Simulation summary

According to r²SCAN, cubic ruthenium (space group #225) (tensile axis ∥ [210], all other σij = 0) (remark: past the first instability in r2SCAN) has a volume change (at 7.5% tensile strain) of 3.6 %, a volume change (at 10% tensile strain) of 4.8 %, a volume change (at 12.5% tensile strain) of 6.1 %, a volume change (at 15% tensile strain) of 7.2 %, a volume change (at 16.1% tensile strain) of 7.5 % and a volume change (at 17.5% tensile strain) of 7.9 %.